Simulation summary

Task: estimate the DFT (PBEsol) result for ordered Cd0.5Zn0.5Se0.5Te0.5 (R3m, No. 160).
Answer: cell volume per atom 28.0 Å³ per atom